Calculated properties

Ga₂SeSTe [Cc]; HSE06; E_f: -0.7 eV per atom